## an extra Rh atom in amorphous ZrO2, charge 0, mean over cells' lowest sites
r²SCAN+rVV10 on r²SCAN geometries results
remark: not checked against measurements; a learned potential made the glass
solution energy (against bulk Rh): 2.17 eV
solution energy (against a free Rh atom): -3.61 eV

## trigonal Nb2N (P-31m, No. 162), fluorine at an interstitial site, most stable site, F taken from F2 gas
RPBE on rescaled r²SCAN geometries results
remark: not checked against measurements
solution energy (without zero-point energy): -0.03 eV
solution energy (with zero-point energy from r2SCAN): 0.02 eV

## TiSi (Pnma), Sn on Ti's site
PBEsol on r²SCAN geometries results
remark: not checked against measurements
solution energy (against bulk Sn and bulk Ti): 4.61 eV

## hexagonal NbN (P-6m2, No. 187), niobium-site gold, rich limits set by the pure elements or spontaneous vacancies, ignoring other compounds
optB86b-vdW on r²SCAN geometries results
remark: not checked against measurements
solution energy (Nb-rich, Au from bulk Au): 5.40 eV
solution energy (N-rich, Au from bulk Au): 2.73 eV

## trigonal Ta2C (P-3m1, No. 164), tantalum-site magnesium
RPBE on r²SCAN geometries results
remark: not checked against measurements
solution energy (against bulk Mg and bulk Ta): 2.33 eV

## hexagonal Ti2AlN (P6_3/mmc, No. 194), bound F–vacancy pair, with the vacancy on the Ti site,, F next to 1 Al and 2 Ti, including the vacancy's formation, F taken from F2 gas, removed Ti referred to the pure element
r²SCAN+rVV10 on rescaled r²SCAN geometries results
remark: not checked against measurements
solution energy (without zero-point energy): 0.03 eV
solution energy (with zero-point energy from r2SCAN): 0.07 eV

## excess Ru atom in non-crystalline Sc2O3, charge +4, Fermi level at mid-gap, mean over cells' lowest sites
r2SCAN meta-GGA results
remark: not checked against measurements; a learned potential made the glass
solution energy (against bulk Ru): 3.76 eV
solution energy (against a free Ru atom): -2.51 eV

## cubic AuAl2 (Fm-3m, No. 225), bound Br–vacancy pair, with the vacancy on the Au site,, Br next to 8 Al, including the vacancy's formation, Br taken from Br2 gas, removed Au referred to the pure element
r²SCAN+rVV10 on rescaled r²SCAN geometries results
remark: not checked against measurements
solution energy (without zero-point energy): 2.63 eV
solution energy (with zero-point energy from r2SCAN): 2.63 eV

## tetragonal Ti2CN (I4_1/amd, No. 141), nitrogen-site platinum, an ordered alloy
optB86b-vdW on r²SCAN geometries results
remark: not checked against measurements
solution energy (against bulk Pt and N2): 6.73 eV

## amorphous TiSi2O6, one N2 molecule, at one cell's lowest site, centred 2.55 Å from the nearest atom of the undisturbed glass, closest contact N to Ti 2.40 Å
r²SCAN on r²SCAN+rVV10 geometries results
remark: not checked against measurements; a learned potential made the glass
solution energy (from the free gas, negative if bound): 0.07 eV

## V2N (P-31m), C trapped at a vacancy of V, C next to 6 V, host N displaced off the lattice sites, including the vacancy's formation, C taken from diamond, removed V referred to the pure element
r²SCAN+rVV10 on rescaled r²SCAN geometries results
remark: not checked against measurements; a site further from the vacancy may bind it more
solution energy (without zero-point energy): 2.77 eV

## Ni3Si (Pm-3m), Ta on Si's site, rich limits set by the pure elements or spontaneous vacancies, ignoring other compounds
r2SCAN meta-GGA results
remark: not checked against measurements
solution energy (Ni-rich, Ta from bulk Ta): -1.01 eV
solution energy (Si-rich, Ta from bulk Ta): 0.73 eV